HfSSe(Se-Hf-S)/HfSe2 in AbC CbA stacking, HfSSe on top and its atoms listed from the bottom (sites lettered from the bottom, anions in capitals, strained to a common lattice) was studied in rev-vdW-DF2 (remark: not checked against measurements; sensitive to the choice of valence shells), where its stacking energy with respect to AbC AcB equals 69.43 meV per unit cell and its van der Waals gap (distance between facing atomic planes) equals 3.632 Å.
Within optB86b-vdW, SnSSe(S-Sn-Se)/ZrSe2, halfway between AbC AcB and AbC BaC, SnSSe on top and its atoms listed from the bottom (sites lettered from the bottom, anions in capitals, strained to a common lattice) (remark: not checked against measurements; rough, as the gap is nearly or fully closed; sensitive to the choice of valence shells) is found to have a stacking energy with respect to AbC AcB of 21.45 meV per unit cell and a van der Waals gap (distance between facing atomic planes) of 3.087 Å.
an antiparallel bilayer of CdI2-type ZnBr2 on PtSe2 midway between AbC AcB and AbC BaC stacking (sites lettered from the bottom, anions in capitals, strained to a common lattice) was studied in rev-vdW-DF2 (remark: not checked against measurements; sensitive to the choice of valence shells), where its stacking energy with respect to AbC AcB equals 11.70 meV per unit cell and its van der Waals gap (distance between facing atomic planes) equals 3.275 Å.
a bilayer of ZrSSe (S-Zr-Se from the bottom) on PtSe2 midway between AbC AcB and AbC BaC stacking (sites lettered from the bottom, anions in capitals, strained to a common lattice) was studied in rev-vdW-DF2 (remark: not checked against measurements; sensitive to the choice of valence shells), where its stacking energy with respect to AbC AcB equals 5.10 meV per unit cell and its van der Waals gap (distance between facing atomic planes) equals 3.097 Å.
an antiparallel bilayer of CdI2-type ZnCl2 on HfS2 in AbC CbA stacking (sites lettered from the bottom, anions in capitals, strained to a common lattice) was studied in rev-vdW-DF2 (remark: not checked against measurements), where its stacking energy with respect to AbC AcB equals 56.74 meV per unit cell, its van der Waals gap (distance between facing atomic planes) equals 3.564 Å and its potential step ΔV (upper minus lower vacuum) equals 98.2 mV.
a bilayer of PtSSe (S-Pt-Se from the bottom) on HfS2 in AbC BaC stacking (sites lettered from the bottom, anions in capitals, strained to a common lattice) was studied in DFT-LDA (remark: not checked against measurements), where its stacking energy with respect to AbC AcB equals 12.04 meV per unit cell, its van der Waals gap (distance between facing atomic planes) equals 2.801 Å, its potential step ΔV (upper minus lower vacuum) equals 419.7 mV, its ω_shear (rigid layers) equals 14.7 cm^-1 and its rigid-layer breathing mode frequency equals 28.7 cm^-1.
HfSSe(Se-Hf-S)/ZrS2, halfway between AbC AcB and AbC BaC, HfSSe on top and its atoms listed from the bottom (sites lettered from the bottom, anions in capitals, strained to a common lattice) was studied in rev-vdW-DF2 (remark: not checked against measurements; sensitive to the choice of valence shells), where its stacking energy with respect to AbC AcB equals 15.01 meV per unit cell and its van der Waals gap (distance between facing atomic planes) equals 3.134 Å.
Within r2SCAN+rVV10, a bilayer of PtSSe (S-Pt-Se from the bottom) midway between AbC AcB and AbC BaC stacking (sites lettered from the bottom, anions in capitals) (remark: not checked against measurements) is found to have a stacking energy with respect to AbC AcB of 19.34 meV per unit cell, a van der Waals gap (distance between facing atomic planes) of 3.087 Å and a potential step ΔV (upper minus lower vacuum) of 1272.3 mV.
Within HSE06-D3(BJ) on r2SCAN+rVV10 geometries, PtSSe(S-Pt-Se)/SnS2, halfway between AbC AcB and AbC BaC, PtSSe on top and its atoms listed from the bottom (sites lettered from the bottom, anions in capitals, strained to a common lattice) (remark: not checked against measurements; sensitive to the layer spacing, which this method didn't relax) is found to have a stacking energy with respect to AbC AcB of 24.12 meV per unit cell.
Within r2SCAN+rVV10, an antiparallel bilayer of CdI2-type ZnBr2 on HfSe2 with its upper layer shifted 5/6 of the cell's long diagonal from AbC CbA stacking (sites lettered from the bottom, anions in capitals, strained to a common lattice, AbC AcB is at 1/3) (remark: not checked against measurements) is found to have a stacking energy with respect to AbC AcB of 41.23 meV per unit cell, a van der Waals gap (distance between facing atomic planes) of 3.568 Å and a potential step ΔV (upper minus lower vacuum) of 81.6 mV.
an antiparallel bilayer of CdI2-type ZnBr2 on SnSe2 midway between AbC AcB and AbC BaC stacking (sites lettered from the bottom, anions in capitals, strained to a common lattice) was studied in r2SCAN+rVV10 (remark: not checked against measurements), where its stacking energy with respect to AbC AcB equals 13.70 meV per unit cell, its van der Waals gap (distance between facing atomic planes) equals 3.367 Å and its potential step ΔV (upper minus lower vacuum) equals 82.9 mV.
Within optB86b-vdW, a MgBr2 layer stacked antiparallel on ZrSe2 in the AbC CbA configuration (sites lettered from the bottom, anions in capitals, strained to a common lattice) (remark: not checked against measurements; sensitive to the choice of valence shells) is found to have a stacking energy with respect to AbC AcB of 64.93 meV per unit cell and a van der Waals gap (distance between facing atomic planes) of 3.733 Å.
SnSSe(S-Sn-Se)/SnS2 in AbC CbA stacking, SnSSe on top and its atoms listed from the bottom (sites lettered from the bottom, anions in capitals, strained to a common lattice) was studied in r2SCAN+rVV10 (remark: not checked against measurements), where its stacking energy with respect to AbC AcB equals 76.15 meV per unit cell, its van der Waals gap (distance between facing atomic planes) equals 3.782 Å and its potential step ΔV (upper minus lower vacuum) equals 300.2 mV.